| compound | symmetry | case | theory | remark | result |
|---|---|---|---|---|---|
| C14 NbCr2 | - | - | DFT-PBE | - | density of states within about 0.4 eV of the Fermi level 1.115 states/eV per atom |
| fcc nickel | - | substitutional manganese dopant, 1 out of 27 | DFT-PBE | - | density of states within about 0.4 eV of the Fermi level 1.444 states/eV per atom; spin polarisation near the Fermi level -61.67 %; net spin moment of the cell 20.21 μB; largest spin moment on one atom 3.096 μB |
| TaMoN | P4/nmm, No. 129 | - | DFT-PBE | - | density of states within about 0.4 eV of the Fermi level 0.280 states/eV per atom |
| TiWAl4 | Amm2, No. 38 | - | DFT (r2SCAN) | - | density of states within about 0.4 eV of the Fermi level 0.535 states/eV per atom |
| Li2Ca | Fd-3m, No. 227 | neutral interstitial hydrogen, 24-atom host supercell | DFT (LDA) | - | density of states within about 0.4 eV of the Fermi level 0.729 states/eV per atom |
| Janus PtSSe | P3m1 | neutral S-on-Se antisite, 27-atom cell | PBE+D3(BJ) | doubtful | density of states within about 0.4 eV of the Fermi level 0.192 states/eV per atom |
| ordered Nb3Al0.5Ga0.5 | Pm-3, No. 200 | neutral aluminum on the niobium site, 32-atom host supercell | DFT-PBEsol | - | density of states within about 0.4 eV of the Fermi level 1.032 states/eV per atom |
| ScZn3 | P63/mmc | - | AM05 | - | density of states within about 0.4 eV of the Fermi level 0.482 states/eV per atom |